DFT results

Formula, Case, Method, Remark, Em into a neighbouring V_Ru [eV]
Sn substituting for Ru in amorphous Ru80P20, mean of the per-site values, RPBE on r2SCAN geometries, not checked against measurements; a learned potential made the glass; some hops end in hardly any well; only 2 sites gave a value; sites were chosen for an easy hop of the host's atom, 0.43